{"formula": "gas-phase abstraction Rh(EtCp)(chd) + Br → Rh(cyclo[C(CHCH3)CHCHCHCH])(chd) + HBr", "case": "chd: 1,3-cyclohexadiene", "xc": "transition-state theory with Eckart tunneling on ωB97M-V//ωB97X-D3(BJ)", "remark": "not checked against measurements; overstated, as the saddle lies below the reactants", "high-pressure-limit log₁₀(reaction efficiency per collision) at 100 °C": -2.1, "high-pressure-limit log₁₀(reaction efficiency per collision) at 200 °C": -2.2, "high-pressure-limit log₁₀(reaction efficiency per collision) at 300 °C": -2.3, "high-pressure-limit log₁₀(reaction efficiency per collision) at 400 °C": -2.3}
{"formula": "beta-Ga2O3", "sg": "C2/m", "case": "Sr on Ga's site, on the Ga site with 6 O neighbours at a mean 2.00 Å, net spin 1 μB at charge 0 and 0 μB at charge -1", "xc": "r²SCAN", "remark": "the same atoms are lower as another defect", "offset ΔQ of the potential energy curve minima for charge states 0 and -1 [amu^½ Å]": 2.29, "maximum displacement of any atom between the q = 0 and q = -1 geometries [Å]": 0.17}
{"formula": "ZrSi2", "sg": "#63", "case": "vacancy-mediated molybdenum diffusion, Zr-site substitution with a V_Zr partner, c < a < b setting", "xc": "optB86b-vdW on r2SCAN geometries", "remark": "not checked against measurements; an upper bound; activation energies built on it missed their lab check", "migration energy along [100] [eV]": 4.66, "upper-bound migration barrier for diffusion in the (010) plane [eV]": 4.87, "upper limit on the migration energy for diffusion in all three dimensions [eV]": 5.86, "energy of the highest solute–vacancy exchange transition state above the lowest-energy solute–vacancy pair [eV]": 4.24}
{"formula": "rutile GeO2", "case": "technetium substitutional on germanium, total spin moment of 1 μB in the +2 charge state and 2 μB in the +1 charge state", "xc": "DD-r2SCAN", "remark": "such barriers missed their lab check, and real ones can be far lower", "classical barrier for hole capture at charge state +1 (configuration-coordinate diagram) [eV]": 0.00, "hole capture barrier from Marcus theory (initial charge state +1) [eV]": 0.00}
{"formula": "ordered Hf0.5Zr0.5O2", "sg": "#7", "case": "pair made of a carbon substitutional on oxygen and a tantalum substitutional on hafnium, polar orthorhombic phase, Hf and Zr in alternate (001) planes, charge 0, spin 1/2, on the O site with 2 Hf and 1 Zr at a mean 2.11 Å, about C1 symmetry, nucleus: Zr with 6 O at 2.04 to 2.30 Å and 1 C at 2.26 Å, 2.26 Å from the atom with the most spin", "xc": "PBEsol on HSE06 geometries", "remark": "not checked against measurements; this charge is never the stable one; the sign means little, as η is near 1", "CQ(⁹¹Zr) [MHz]": 14.5}
{"formula": "conversion of adsorbed Pt(CH2CHCH2) and adsorbed oxygen into adsorbed Pt(CH2CHCH) and adsorbed OH on Pt(111)", "xc": "harmonic transition-state theory on rev-vdW-DF2", "remark": "this method missed its lab check on barriers", "log10 of the forward reaction rate per site in s⁻¹ at unit coverages and 200 °C": -0.3, "log10 of the forward reaction rate per site in s⁻¹ at unit coverages and 300 °C": 2.0, "log10 of the forward reaction rate per site in s⁻¹ at unit coverages and 400 °C": 3.7, "log10 of the backward rate constant in site⁻¹ s⁻¹ at 300 °C and unit coverages": 4.2}
{"formula": "zinc-blende GaP", "case": "pair made of a silicon substitutional on gallium and hydrogen at an interstitial site, charge +1, spin 1/2, about C3v symmetry, nucleus: P with 1 H at 1.62 Å and 3 Ga at 2.34 Å, with the most spin", "xc": "r2SCAN on HSE06 geometries", "remark": "this charge is never the stable one; the isotropic part lacks core polarization", "isotropic component of the phosphorus-31 hyperfine tensor [MHz]": 355, "axial hyperfine parameter b of phosphorus-31 (with A∥ = a + 2b) [MHz]": 155}
{"formula": "NbB2", "sg": "#191", "case": "vacancy-mediated aluminum diffusion, on the Nb sublattice, in a pair with one Nb vacancy", "xc": "RPBE on r2SCAN geometries", "remark": "the same calculation in r2SCAN missed its lab check", "diffusion activation energy at constant vacancy concentration [eV]": 4.95}
{"formula": "amorphous mixed oxide of indium, gallium and zinc in the atomic proportions 1:4:1", "case": "O atom (bonded to 3 Ga and 1 Zn; 3.68 Å from the defect) at interstitial H (charge +1; as a hydroxyl; nearest metals Ga at 2.5 Å, Ga at 2.6 Å, Ga at 2.6 Å, Ga at 3.1 Å and Ga at 3.2 Å)", "xc": "r²SCAN", "remark": "not checked against measurements; a learned potential made the glass; without the cell's charged background, about 0.2 eV higher per unit of positive charge; with the core hole its sign may differ", "initial-state O 1s core-level binding energy shift relative to the O average in the defect-free film [eV]": -0.10, "defect-induced initial-state shift in the O 1s binding energy of the same atom [eV]": 0.05}
{"formula": "(B + Ta)-doped rutile TiO2 (16-f.u. cell, Ti sites substituted with 1 B and 1 Ta)", "case": "most stable ordering identified (P1), optimized at zero stress, undistorted rutile axes labeled so that a ≤ b", "xc": "PBEsol on r2SCAN+rVV10 geometries", "remark": "not checked against measurements; the rutile cell can't hold a distortion that may lower it", "average a-axis dynamical effective charge of titanium [e]": 5.90, "⟨Z*bb⟩ of Ti [e]": 5.98, "mean Ti Born charge Z* parallel to the c axis [e]": 7.21, "average a-axis dynamical effective charge of tantalum [e]": 7.40, "⟨Z*bb⟩ of Ta [e]": 8.05, "mean Ta Born charge Z* parallel to the c axis [e]": 7.43}
{"formula": "reaction Ru(Me-amd)2(CO)2* → Ru(CH3NC(CH3)NCH2)(Me-amd)(CO)2* + H* on Ru(10-15) precovered with 5.9 Si per nm²", "case": "1.69 nm² cell, Me-amd: N,N'-dimethylacetamidinate", "xc": "optB88-vdW//rev-vdW-DF2", "remark": "the same calculation in rev-vdW-DF2 missed its lab check on clean surfaces' barriers", "ETS relative to the gas-phase reactant [eV]": -1.75}
{"formula": "Si30B8O72 glass (a borosilicate with cation ratio B:Si = 4:15)", "case": "one CO2 molecule, guest in the most stable position of one cell, its centre 2.67 Å from the nearest atom of the empty glass, nearest guest–host pair O–B at 2.75 Å", "xc": "r2SCAN+rVV10", "remark": "not checked against measurements; the glass is a bond-switching model; a lower site may be missing", "solution energy (relative to the free gas, negative if bound) [eV]": -0.49, "ZPE correction to the solution energy [eV]": 0.03}